Calculated properties

r²SCAN with semicore states gives an O atom (bonded to 1 In, 2 Ga and 1 Zn at 1.95 to 2.18 Å) in In-Ga-Zn oxide (amorphous, 3:2:1 metal atomic ratio) (defect-free, quenched sample 3) (remark: such values missed their lab check; a learned potential made the glass) a ¹⁷O quadrupole coupling constant (C_Q) of -3.23 MHz.

r2SCAN meta-GGA predicts that Al3 Sc1 (Pm-3m) (L12 structure, in shear on (110) along [001], other stresses relaxed) has a deformation energy (21% strain in shear) of 175.9 meV atom⁻¹.

r²SCAN+rVV10 predicts that Co on B's site in free-standing monolayer h-BN (remark: the conduction band edge is a weakly bound state; such values missed their lab check) has a (+/0) charge transition level below the CBM of 5.62 eV and a (0/-) charge transition level below the CBM of 1.99 eV.

r²SCAN molecular dynamics predicts that the recoil ejection of AlCl2 from the surface of initially adsorbate-free Al(111) slab with Cl added at an areal density of 10.9 nm⁻² (kick along the outward normal to the group AlCl2 as a whole, which has 2 Al-Cl bonds to the surface and whose Al lies 1.96 Å below the highest atom, 0.83 nm² cell at 0 K, one trajectory after a recoil of 3.154 eV) has an ejection angle from the surface normal as the AlCl3 clears the surface of 29 degrees, an in-plane COM kinetic energy of the outgoing AlCl3 as it escapes the surface of 0.03 eV, a rotation-vibration kinetic energy of the AlCl3 fragment as it breaks free of the surface of 0.22 eV, a lattice kinetic energy as the departing AlCl3 clears the slab of 0.63 eV and a maximum atomic displacement in the slab as the AlCl3 clears the surface of 1.31 Å.

a mean-field microkinetic model on r²SCAN+rVV10//rev-vdW-DF2 (worse than guessing on published processes) gives thermal ALD of CoAl on Al/Co-terminated CoAl(110) from Co(acac)3, then Al(CH3)2Cl, then H2 (doses: 10 Pa for 2 s then 100 Pa for 10 s then 100 Pa for 10 s, with 5 s purges, acac: acetylacetonate) (remark: this model missed its lab check; the model has no sink for the precursor's carbon, so any that stays limits growth; the slab's lower magnetic state isn't used; no growth of CoAl, with solid Al2O3 favoured; that may be false, as this functional puts deposition too far uphill) a net Al deposition per ALD cycle at 400 °C of 0.12 atoms/nm².

ωB97M-V//ωB97X-D3(BJ) gives the gas-phase dissociative electron attachment e⁻ + S(OiPr)2 → S(OiPr) + OiPr⁻ (remark: not checked against measurements) a thermochemical reaction threshold ΔE(0 K) of 1.05 eV.

PBEsol on rescaled r²SCAN geometries gives a substrate-free layer, 2.33 nm thick, parallel to the (110) plane of Al1 Os1 (Pm-3m) (11 atomic layers) a Fermi-level DOS per atom of 0.768 states/(eV atom).

r²SCAN ΔSCF on HSE06 geometries predicts that a Si atom (bonded to 1 N at 1.82 Å and 2 Si at 2.36 to 2.45 Å; 3.2 Å from the defect's centre; 1.0 Å into the Si from the interface) at an N vacancy with added H (charge 0; 0.3 Å into the amorphous Si3N4 from the interface) in a stack of Si3N4/Si(001) (remark: atoms' shifts narrowly missed their lab check; one small model of the interface; atoms move off their sites; the frozen core made Si's shifts 12% too large in test molecules) has a Si 2p core-level shift relative to the same atom in the defect-free structure of -0.81 eV.

HISS predicts that zinc interstitial close to the amorphous Al2O3/amorphous InGaZn4O7 interface (0.7 Å into the amorphous Al2O3 from interface 1, bonded to 4 O at charge +2) (remark: one site in one model; shallow levels aren't counted; includes a wider rearrangement of the stack) has a stable charge state across the a-InGaZn4O7 band gap of 2 e.

r²SCAN on r²SCAN+rVV10 geometries gives the reaction Al-O + H2 → Al-H + H-O of one molecule with one Al-O bond in Al2SiO5 (amorphous) (mean over 3 typical bonds) (remark: barely checked against measurements; a learned potential made the glass; probably about 0.2 eV too low, to judge by coupled cluster on molecules; the search is unsure in glasses with a metal; many such bonds gave no path; at some sites the attacked bond doesn't fully break; at some sites a higher saddle may lie on the way) an energy of the transition state with respect to the separated reactants (free molecule and glass) of 2.74 eV.

G0W0@ωB97X-D3(BJ)//ωB97X-D3(BJ) gives gaseous InF2I (name: difluoroiodoindium) (remark: not checked against measurements) a binding energy of occupied level 8, counted from the highest, with levels of like energy grouped of 26.5 eV and a binding energy of occupied level 9, counted from the highest, with levels of like energy grouped of 35.2 eV.

LDA on r²SCAN+rVV10 geometries predicts that a free-standing (010) slab of nonpolar orthorhombic (Pbcn) HfO2 with 6 cation layers (indexed on a 4.9 × 5.7 × 5.2 Å cell, with 2 H2O taken up on each face per 25 Å² cell) (remark: not checked against measurements; it may have no barrier to the lower form; sensitive to the arrangement of H; only metastable) has a magnitude of the vacuum-level offset between the two faces of 0.03 eV.

DD-PBE0 on HSE06 geometries predicts that Mg on Si's site next to interstitial O in 4H-SiC (P63mc) (4H polytype, charge -1, spin 1/2, on the quasi-cubic site of Si, about Cs symmetry, nucleus: C with 1 O at 1.35 Å, 2 Si at 1.81 Å and 1 Mg at 2.34 Å, with the most spin) has an isotropic HFCC for ¹³C of 67.4 MHz, an axial component b of the carbon-13 hyperfine tensor (A∥ = a + 2b) of 63.8 MHz and an integrated spin magnetization in the atom's Voronoi volume of 0.628 electrons.

r2SCAN meta-GGA predicts that a Zn atom (bonded to 4 O; 3.16 Å from the defect) at an O vacancy (charge +2; the missing O was bonded to 2 In and 2 Zn; nearest metals Zn at 2.3 Å, Zn at 2.3 Å, In at 2.7 Å, In at 3.0 Å and Zn at 3.0 Å) in amorphous In-Zn oxide (In:Zn = 1:2) (remark: not checked against measurements; a learned potential made the glass; without the cell's charged background, about 0.2 eV higher per unit of positive charge; with the core hole its sign may differ) has an initial-state ΔBE(Zn 1s) vs. the Zn mean in the defect-free film of 0.02 eV and an initial-state contribution to the Zn 1s binding energy shift, referenced to the same atom with no defect present of -0.28 eV.

B3LYP-D4/C-PCM predicts that the third transition state in the aqueous cleavage of the Sn-N bond of SnF3-NHSn(OH)3 (a cluster model of the oxidised surface of a nitride of Sn) by HF2⁻ (3 further explicit waters, etchant at 1 mol/L, a path on which the metal first binds the new group; at this point: Sn-O forms, Sn-N breaks and H transfer) has a Sn–N_LG distance (LG: leaving group) of 2.950 Å, an imaginary-mode frequency νi (magnitude) of 83 1/cm, a bond-forming Sn–O distance of 2.170 Å and an entering group–reaction centre–leaving group angle of 64 degrees.

HSE06 hybrid DFT gives Mg at the Ge position (Mg_Ge) in α-quartz GeO2 (P3121) (charge -1, spin 1/2, about C2 symmetry, nucleus: Ge with 4 O at 1.73 to 1.74 Å, 4.43 Å from the atom with the most spin, mean of 2 alike) (remark: the isotropic part lacks core polarization) a principal HFCC A(⁷³Ge), smallest in magnitude of 0.67 MHz, a germanium-73 hyperfine tensor eigenvalue with the middle absolute value of 0.71 MHz and a ⁷³Ge A-tensor eigenvalue of largest magnitude of 0.74 MHz.

binary-encounter-Bethe (BEB) theory on G0W0 levels//ωB97X-D3(BJ) predicts that gaseous PtI (name: platinum monoiodide) (remark: not checked against measurements) has a kiz (Maxwellian, Te = 2 eV) of 9.1e-16 m³/s, a kiz (Maxwellian, Te = 3 eV) of 5.8e-15 m³/s, a kiz (Maxwellian, Te = 5 eV) of 3e-14 m³/s and a kiz (Maxwellian, Te = 10 eV) of 1.2e-13 m³/s.

r²SCAN-D4/SMD//B3LYP-D4 gives the aqueous-phase scission of the Si-C linkage by HF in the Si(CH3)(OH)2-CH3 cluster representing a low-κ SiCOH dielectric (3 further explicit waters, etchant at 1 mol/L, dissociative path) (remark: this method missed its lab check; no saddle was found, so a constrained structure stands in for it) a TS2 free energy at 25 °C referenced to infinitely separated reactants (Si-F bond forming, 2 H transfers) of 112.1 kJ/mol.

r²SCAN+rVV10 on r²SCAN geometries gives Sr_i in a-SiBCN:H (8% H) (mean over cells' lowest sites) (remark: not checked against measurements; the glass is a bond-switching model; the guest binds to a flaw of the glass in some cells; a charge between them is left out, as it didn't stay on the guest) a (2+/0) charge transition level above the VBM of 0.65 eV.

r2SCAN meta-GGA gives F at the S position complexed with O at the S position (F_S–O_S) in 2H-MoS2 (2H polytype, at the measured lattice, charge 0, Cs symmetry, local vibrational mode: the 2nd highest of 4) a fraction of the mode's kinetic energy localized on the defect's O atom of 0.88, a kinetic energy distribution (KED) fraction for one molybdenum atom 2.05 Å from the defect's oxygen of 0.05, a kinetic energy distribution (KED) fraction for one molybdenum atom 2.04 Å from the defect's oxygen of 0.04 and a vibration angle of the defect's O atom with respect to the c-axis of 88 degrees.

HSE06 on r²SCAN geometries predicts that the recoil ejection of OH from the surface of hydroxylated wurtzite ZnO(0001), with 5.6 bridging OH per nm² (kick along the outward normal to the group OH as a whole, which has 3 O-Zn bonds to the surface and whose O lies 0.96 Å below the highest atom, 1.08 nm² cell at 0 K) (remark: not checked against measurements; not converged with the k-mesh) has an energy to remove a neutral OH fragment to infinity without any relaxation of 4.27 eV.

r²SCAN+rVV10 gives polar orthorhombic Hf0.25Zr0.75O2 (space group 29) with a cation-site Ti fraction of 3.12% (stress-free, one quasi-random Zr24Hf7TiO64 cell) a crystallographic density of 6.972 g/cm³ and an effective frequency of the polar phonons of 302 1/cm.

RPBE//rev-vdW-DF2 gives the conversion of surface-bound CH3CH2OH to surface-bound CH3CH2O and one H adatom on Rh(111) with acac preadsorbed at an areal density of 1.9 nm⁻² (1.57 nm² cell, acac: acetylacetonate) (remark: the barrier may be too high, as the path starts above the reactants' lowest state; the reactant is unbound in this method, so this means little) a transition-state energy relative to the adsorbed reactant of 1.23 eV.

ωB97M-V/C-PCM//B3LYP-D4 predicts that the aqueous cleavage of the Si-N bond of Si(OH)3-NHSiH3 (a cluster model of silicon nitride) by F⁻ (6 further explicit waters, etchant at 1 mol/L, associative path) (remark: this method missed its lab check; the change with temperature is unreliable; ωB97M-V's Si-N barriers are far below those from measured etch rates) has a log10 of the Eyring rate constant per bond (s⁻¹) at 80 °C and 1 M etchant of 4.1.

LDA on r²SCAN+rVV10 geometries predicts that an unsupported (111) nanosheet comprising 8 cationic layers of orthorhombic Pca21-Hf0.5Zr0.5O2 (polar axis c, Hf and Zr in alternate planes, with 4 × (O replaced by 2 F) on each face per 45 Å² cell) (remark: not checked against measurements) has a vacuum level step across the film (positive-polarization side minus negative-polarization side) of -1.74 eV.

r²SCAN molecular dynamics predicts that the recoil ejection of P from the surface of pristine (110) facet of InP (kick 25° from the outward normal at a random open azimuth to the P atom, which has 3 P-In bonds to the surface and lies 0.01 Å below the highest atom, 1.47 nm² cell at 0 K) (remark: not checked against measurements) has a minimum recoil energy for ejection of 7.09 eV and a threshold recoil energy divided by the unrelaxed removal energy of 1.31.

HSE06 hybrid DFT predicts that an O vacancy near the interface of a Hf0.5Zr0.5O2 and SiO2 bilayer on Si(001), Hf0.5Zr0.5O2 outermost (4.6 Å into the amorphous Hf0.5Zr0.5O2 from interface 2, the first interface of SiO2 with Hf0.5Zr0.5O2, at a site bonded to 2 Hf + 1 Zr) (remark: one site in one model; one charge is only metastable; the glass itself may hold the carrier; not converged with the cell's size; a lower structure may be missing; this method missed its lab check; includes rebonding) has a configuration-coordinate difference ΔQ between the +2 and +1 charge states of 7.4 amu^½ Å.

r2SCAN meta-GGA predicts that Sr at the Sc position (Sr_Sc) in Al7 N8 Sc1 (Cm) (an ordered alloy) (remark: the spin is unsure; this charge state isn't settled) has a Sr local moment for q = +1 (PAW sphere) of 0.18 μB.

binary-encounter-Bethe (BEB) theory on G0W0 levels//ωB97X-D3(BJ) predicts that gaseous ScOF (name: fluorooxoscandium) (remark: not checked against measurements) has an electron-impact total ionization cross section (TICS) at 100 eV of 7.24 Å², an electron-impact total ionization cross section (TICS) at 200 eV of 6.23 Å², an electron-impact total ionization cross section (TICS) at 500 eV of 3.92 Å² and an electron-impact total ionization cross section (TICS) at 1000 eV of 2.45 Å².

RPBE predicts that Sc at the Σ5(001) twist GB in fcc Cu (1.56 solute atoms per nm²) (remark: the same calculation in r2SCAN missed its lab check) has a minimum segregation energy over all sites, relative to the most stable bulk Cu site (negative if bound) of -0.60 eV.

LAK on r²SCAN geometries predicts that an O atom (bonded to 3 Ga; 2.75 Å from the defect) at an O vacancy holding one H (charge +1; as H on metal; the missing O was bonded to 3 Ga; nearest metals Ga at 1.6 Å, Ga at 1.9 Å, Ga at 3.0 Å, Ga at 3.2 Å and Ga at 3.6 Å) in amorphous ternary oxide containing gallium and zinc in a mole ratio of 5 to 1 (remark: such values missed their lab check; a learned potential made the glass; includes a lasting rearrangement of the glass) has a ¹⁷O quadrupole coupling constant (C_Q) of 4.69 MHz.

RPBE on r²SCAN+rVV10 geometries gives one Hf atom on free-standing monolayer h-BN with a four-atom hole (one N and its three neighbours) whose 6 rim atoms are replaced by O (remark: not checked against measurements; assumes that the spin changes freely) an out-of-plane migration barrier through the layer from the landing site of 0.62 eV.